Simulation summary

Calculations on a pair of neutral Li and V atoms in vacuum (Φ = V/V_C, with V_C the bare-nucleus Coulomb repulsion, lowest electronic state found) with scalar-relativistic r2SCAN (remark: not checked against measurements; r2SCAN's free V atom has a configuration that isn't the lowest in CCSD(T)) yield a V(r)/[Z₁Z₂e²/(4πε₀r)] at a separation of 0.5 Å of 0.0930, a V(r)/[Z₁Z₂e²/(4πε₀r)] at a separation of 0.6 Å of 0.0672, a V(r)/[Z₁Z₂e²/(4πε₀r)] at a separation of 0.7 Å of 0.0492, a V(r)/[Z₁Z₂e²/(4πε₀r)] at a separation of 0.8 Å of 0.0355, a V(r)/[Z₁Z₂e²/(4πε₀r)] at a separation of 0.9 Å of 0.0252 and a V(r)/[Z₁Z₂e²/(4πε₀r)] at a separation of 1 Å of 0.0180. With scalar-relativistic r2SCAN, we obtain for a pair of neutral N and Si atoms in vacuum (Φ = V/V_C, with V_C the bare-nucleus Coulomb repulsion, lowest electronic state found) (remark: not checked against measurements) a V(r)/[Z₁Z₂e²/(4πε₀r)] at a separation of 0.4 Å of 0.143, a V(r)/[Z₁Z₂e²/(4πε₀r)] at a separation of 0.45 Å of 0.117, a V(r)/[Z₁Z₂e²/(4πε₀r)] at a separation of 0.5 Å of 0.0959, a V(r)/[Z₁Z₂e²/(4πε₀r)] at a separation of 0.6 Å of 0.0673, a V(r)/[Z₁Z₂e²/(4πε₀r)] at a separation of 0.7 Å of 0.0493 and a V(r)/[Z₁Z₂e²/(4πε₀r)] at a separation of 0.8 Å of 0.0365. Calculations on a pair of neutral Ga and Ba atoms in vacuum (Φ = V/V_C, with V_C the bare-nucleus Coulomb repulsion, lowest electronic state found) with scalar-relativistic r2SCAN (remark: not checked against measurements) yield a V(r)/[Z₁Z₂e²/(4πε₀r)] at a separation of 2.2 Å of 0.000113, a V(r)/[Z₁Z₂e²/(4πε₀r)] at a separation of 2.4 Å of -2.03e-05 and a V(r)/[Z₁Z₂e²/(4πε₀r)] at a separation of 2.6 Å of -0.000104. With scalar-relativistic r2SCAN, we obtain for a pair of neutral Y and Hf atoms in vacuum (Φ = V/V_C, with V_C the bare-nucleus Coulomb repulsion, lowest electronic state found) (remark: not checked against measurements; lacks spin-orbit coupling, which matters here) a V(r)/[Z₁Z₂e²/(4πε₀r)] at a separation of 1.8 Å of 0.000221, a V(r)/[Z₁Z₂e²/(4πε₀r)] at a separation of 2 Å of 3.83e-05, a V(r)/[Z₁Z₂e²/(4πε₀r)] at a separation of 2.2 Å of -4.88e-05 and a V(r)/[Z₁Z₂e²/(4πε₀r)] at a separation of 2.4 Å of -8.43e-05. With scalar-relativistic r2SCAN, we obtain for an isolated pair of neutral Ar and Ru atoms (lowest electronic state found, the interaction energy over the bare nuclei's repulsion) (remark: not checked against measurements) a V(r)/[Z₁Z₂e²/(4πε₀r)] at a separation of 3.25 Å of 3.23e-06. With scalar-relativistic r2SCAN, we obtain for an isolated pair of neutral Br and Bi atoms (lowest electronic state found, the interaction energy over the bare nuclei's repulsion) (remark: not checked against measurements; lacks spin-orbit coupling, which matters here) a V(r)/[Z₁Z₂e²/(4πε₀r)] at a separation of 1.8 Å of 0.000347, a V(r)/[Z₁Z₂e²/(4πε₀r)] at a separation of 2 Å of 7.15e-05, a V(r)/[Z₁Z₂e²/(4πε₀r)] at a separation of 2.2 Å of -7.55e-05 and a V(r)/[Z₁Z₂e²/(4πε₀r)] at a separation of 2.4 Å of -0.000147. With scalar-relativistic r2SCAN, we obtain for a pair of neutral Cs and W atoms in vacuum (Φ = V/V_C, with V_C the bare-nucleus Coulomb repulsion, lowest electronic state found) (remark: not checked against measurements; lacks spin-orbit coupling, which matters here) a V(r)/[Z₁Z₂e²/(4πε₀r)] at a separation of 1.2 Å of 0.00286, a V(r)/[Z₁Z₂e²/(4πε₀r)] at a separation of 1.3 Å of 0.00208, a V(r)/[Z₁Z₂e²/(4πε₀r)] at a separation of 1.4 Å of 0.00150, a V(r)/[Z₁Z₂e²/(4πε₀r)] at a separation of 1.5 Å of 0.00108, a V(r)/[Z₁Z₂e²/(4πε₀r)] at a separation of 1.6 Å of 0.000775 and a V(r)/[Z₁Z₂e²/(4πε₀r)] at a separation of 1.8 Å of 0.000391. Calculations on a pair of neutral Te and I atoms in vacuum (Φ = V/V_C, with V_C the bare-nucleus Coulomb repulsion, lowest electronic state found) with scalar-relativistic r2SCAN (remark: not checked against measurements) yield a V(r)/[Z₁Z₂e²/(4πε₀r)] at a separation of 0.8 Å of 0.0159, a V(r)/[Z₁Z₂e²/(4πε₀r)] at a separation of 0.9 Å of 0.0115, a V(r)/[Z₁Z₂e²/(4πε₀r)] at a separation of 1 Å of 0.00820, a V(r)/[Z₁Z₂e²/(4πε₀r)] at a separation of 1.1 Å of 0.00593, a V(r)/[Z₁Z₂e²/(4πε₀r)] at a separation of 1.2 Å of 0.00435 and a V(r)/[Z₁Z₂e²/(4πε₀r)] at a separation of 1.3 Å of 0.00323. Calculations on an isolated pair of neutral Zn and Ge atoms (lowest electronic state found, the interaction energy over the bare nuclei's repulsion) with scalar-relativistic r2SCAN (remark: not checked against measurements) yield a V(r)/[Z₁Z₂e²/(4πε₀r)] at a separation of 0.25 Å of 0.178, a V(r)/[Z₁Z₂e²/(4πε₀r)] at a separation of 0.3 Å of 0.140, a V(r)/[Z₁Z₂e²/(4πε₀r)] at a separation of 0.35 Å of 0.109, a V(r)/[Z₁Z₂e²/(4πε₀r)] at a separation of 0.4 Å of 0.0845, a V(r)/[Z₁Z₂e²/(4πε₀r)] at a separation of 0.45 Å of 0.0671 and a V(r)/[Z₁Z₂e²/(4πε₀r)] at a separation of 0.5 Å of 0.0544. Calculations on a pair of neutral Mn and Au atoms in vacuum (Φ = V/V_C, with V_C the bare-nucleus Coulomb repulsion, lowest electronic state found) with scalar-relativistic r2SCAN (remark: not checked against measurements) yield a V(r)/[Z₁Z₂e²/(4πε₀r)] at a separation of 1.3 Å of 0.00189, a V(r)/[Z₁Z₂e²/(4πε₀r)] at a separation of 1.4 Å of 0.00130, a V(r)/[Z₁Z₂e²/(4πε₀r)] at a separation of 1.5 Å of 0.000877, a V(r)/[Z₁Z₂e²/(4πε₀r)] at a separation of 1.6 Å of 0.000550, a V(r)/[Z₁Z₂e²/(4πε₀r)] at a separation of 1.8 Å of 0.000131 and a V(r)/[Z₁Z₂e²/(4πε₀r)] at a separation of 2 Å of -8.26e-05. Calculations on a pair of neutral K and Re atoms in vacuum (Φ = V/V_C, with V_C the bare-nucleus Coulomb repulsion, lowest electronic state found) with scalar-relativistic r2SCAN (remark: not checked against measurements; lacks spin-orbit coupling, which matters here) yield a V(r)/[Z₁Z₂e²/(4πε₀r)] at a separation of 1.6 Å of 0.000894, a V(r)/[Z₁Z₂e²/(4πε₀r)] at a separation of 1.8 Å of 0.000457, a V(r)/[Z₁Z₂e²/(4πε₀r)] at a separation of 2 Å of 0.000268, a V(r)/[Z₁Z₂e²/(4πε₀r)] at a separation of 2.2 Å of 0.000136, a V(r)/[Z₁Z₂e²/(4πε₀r)] at a separation of 2.4 Å of 4.79e-05 and a V(r)/[Z₁Z₂e²/(4πε₀r)] at a separation of 2.6 Å of -1.22e-05. With scalar-relativistic r2SCAN, we obtain for an isolated pair of neutral Tc and Ag atoms (lowest electronic state found, the interaction energy over the bare nuclei's repulsion) (remark: not checked against measurements; r2SCAN's free Tc atom has a configuration that isn't the lowest in CCSD(T)) a V(r)/[Z₁Z₂e²/(4πε₀r)] at a separation of 1.1 Å of 0.00490, a V(r)/[Z₁Z₂e²/(4πε₀r)] at a separation of 1.2 Å of 0.00344, a V(r)/[Z₁Z₂e²/(4πε₀r)] at a separation of 1.3 Å of 0.00242, a V(r)/[Z₁Z₂e²/(4πε₀r)] at a separation of 1.4 Å of 0.00171, a V(r)/[Z₁Z₂e²/(4πε₀r)] at a separation of 1.5 Å of 0.00120 and a V(r)/[Z₁Z₂e²/(4πε₀r)] at a separation of 1.6 Å of 0.000819. Calculations on a pair of neutral Ar and Pd atoms in vacuum (Φ = V/V_C, with V_C the bare-nucleus Coulomb repulsion, lowest electronic state found) with scalar-relativistic r2SCAN (remark: not checked against measurements) yield a V(r)/[Z₁Z₂e²/(4πε₀r)] at a separation of 1.2 Å of 0.00470, a V(r)/[Z₁Z₂e²/(4πε₀r)] at a separation of 1.3 Å of 0.00330, a V(r)/[Z₁Z₂e²/(4πε₀r)] at a separation of 1.4 Å of 0.00228, a V(r)/[Z₁Z₂e²/(4πε₀r)] at a separation of 1.5 Å of 0.00154, a V(r)/[Z₁Z₂e²/(4πε₀r)] at a separation of 1.6 Å of 0.00101 and a V(r)/[Z₁Z₂e²/(4πε₀r)] at a separation of 1.8 Å of 0.000388. Calculations on a pair of neutral Ge and Mo atoms in vacuum (Φ = V/V_C, with V_C the bare-nucleus Coulomb repulsion, lowest electronic state found) with scalar-relativistic r2SCAN (remark: not checked against measurements) yield a V(r)/[Z₁Z₂e²/(4πε₀r)] at a separation of 2.2 Å of -0.000193. Calculations on a pair of neutral He and Xe atoms in vacuum (Φ = V/V_C, with V_C the bare-nucleus Coulomb repulsion, lowest electronic state found) with scalar-relativistic r2SCAN (remark: this method missed its lab check on noble gases' repulsion below 80 eV) yield a V(r)/[Z₁Z₂e²/(4πε₀r)] at a separation of 1.4 Å of 0.00913, a V(r)/[Z₁Z₂e²/(4πε₀r)] at a separation of 1.5 Å of 0.00735, a V(r)/[Z₁Z₂e²/(4πε₀r)] at a separation of 1.6 Å of 0.00586, a V(r)/[Z₁Z₂e²/(4πε₀r)] at a separation of 1.8 Å of 0.00363, a V(r)/[Z₁Z₂e²/(4πε₀r)] at a separation of 2 Å of 0.00216 and a V(r)/[Z₁Z₂e²/(4πε₀r)] at a separation of 2.2 Å of 0.00125. Calculations on a pair of neutral Mn and Co atoms in vacuum (Φ = V/V_C, with V_C the bare-nucleus Coulomb repulsion, lowest electronic state found) with scalar-relativistic r2SCAN (remark: not checked against measurements; r2SCAN's free Co atom has a configuration that isn't the lowest in CCSD(T)) yield a V(r)/[Z₁Z₂e²/(4πε₀r)] at a separation of 0.8 Å of 0.0143, a V(r)/[Z₁Z₂e²/(4πε₀r)] at a separation of 0.9 Å of 0.00939, a V(r)/[Z₁Z₂e²/(4πε₀r)] at a separation of 1 Å of 0.00601, a V(r)/[Z₁Z₂e²/(4πε₀r)] at a separation of 1.1 Å of 0.00376, a V(r)/[Z₁Z₂e²/(4πε₀r)] at a separation of 1.2 Å of 0.00234 and a V(r)/[Z₁Z₂e²/(4πε₀r)] at a separation of 1.3 Å of 0.00148.